Computed values

Task: estimate the ωB97X-D3(BJ) result for the reactant complex of the gas-phase ligand exchange Cu(iPr-amd) + TiCl4 → CuCl + Ti(iPr-amd)Cl3 (singlet; iPr-amd: N,N'-diisopropylacetamidinate).
Answer: d(Cu–N) for the bond broken by the reaction 1.96 Å, Mayer bond order of the Cu–N bond broken in the reaction 1.13, d(Ti–Cl) for the bond broken by the reaction 2.24 Å, Mayer bond order of the Ti–Cl bond broken in the reaction 0.80, separation of the copper and chlorine atoms between which the reaction forms a bond 2.17 Å and MBO of the Cu–Cl bond that forms in the reaction 0.58

Task: estimate the ωB97X-D3(BJ) result for the product complex of the gas-phase ligand exchange Cu(iPr-amd) + AlI3 → CuI + Al(iPr-amd)I2 (singlet; iPr-amd: N,N'-diisopropylacetamidinate).
Answer: d(Cu–N) for the bond broken by the reaction 2.84 Å, Mayer bond order of the Cu–N bond broken in the reaction 0.00, d(Al–I) for the bond broken by the reaction 4.96 Å, Mayer bond order of the Al–I bond broken in the reaction 0.00, separation of the copper and iodine atoms between which the reaction forms a bond 2.41 Å and MBO of the Cu–I bond that forms in the reaction 0.95